1. CoSi2 (space group Fm-3m), interstitial O, under 1 bar each of H2O and H2, if no compound forms: r2SCAN (remark: not checked against measurements) log10 of the oxygen solubility (atoms per host atom) at 100 °C -18.2, log10 of the oxygen solubility (atoms per host atom) at 400 °C -10.4, log10 of the oxygen solubility (atoms per host atom) at 800 °C -6.7